Calculated properties

| compound | case | method | remark | intensity-weighted centroid of the harmonic frequencies [cm^-1] |
|---|---|---|---|---|
| hydroxylated α-cristobalite SiO2(101) (single silanols, 4.9 OH/nm²) | band of the Hf-O stretch of O bonded to C and Hf (mixed with the O-C stretch of CH3 bonded to O; 2 modes per cell) at the reacting site before the step O-Hf(OMe)3* + H2S → O-Hf(OMe)2(SH)* + MeOH (earlier: Hf(OMe)4 monomer binds at O-H and loses OMe as MeOH), slab model with a cell area of 1.6 nm² | rev-vdW-DF2 | such values missed their lab check in r2SCAN+rVV10; less sure, as it couples to atoms that were held | 477 |